When Li5ReO6 (C2/m) is calculated with DFT (r2SCAN), the E_f is -2.15 eV atom⁻¹. We ran r2SCAN+U on Ni2FePdO6 (R3) and found that its E_f is -1.06 eV atom⁻¹. When RbTlO2 (R-3m) is calculated with DFT (r2SCAN), the E_f is -1.12 eV atom⁻¹. When Y2FeC4 (Ibam) is calculated with DFT (r2SCAN), the E_f is -0.35 eV atom⁻¹. When MgAlF5·2H2O (Imma) is calculated with DFT (r2SCAN), the E_f is -2.57 eV atom⁻¹. We ran r2SCAN+U+rVV10 on vanadium(III) oxide bromide (Pmmn) and found that its E_f is -1.87 eV atom⁻¹. We ran r2SCAN+rVV10 on YMgScSe4 (Imma) and found that its E_f is -1.90 eV atom⁻¹. We ran DFT (r2SCAN) on Sr3Sc(BO3)3 (R-3) and found that its E_f is -3.18 eV atom⁻¹. When Ca2NiF6 (P42/mnm) is calculated with r2SCAN+U, the E_f is -3.54 eV atom⁻¹. We ran r2SCAN+U on Sm3FeO6 (Cmc2_1) and found that its E_f is -3.32 eV atom⁻¹. We ran DFT (r2SCAN) on AgAuP3 (C2/m) and found that its E_f is -0.11 eV atom⁻¹. When FeIr3 (Pm-3m) is calculated with DFT (r2SCAN), the E_f is -0.08 eV atom⁻¹.